Calculated properties

Compound & Symmetry & Theory & Incompressibility [GPa] \\
\hline
Mn$_{3}$Al$_{3}$SiGe$_{2}$ & Aem2, no. 39 & MACE-MPA-0 (machine-learned potential) & 123 \\